DFT results

Mg2HfO4 (Imma, orthorhombic); HISS+SOC; calculated minimum vertical band gap: 6.867 eV
MgZn3S2Se2 (Amm2, orthorhombic); DD-RSH-CAM; calculated minimum vertical band gap: 3.548 eV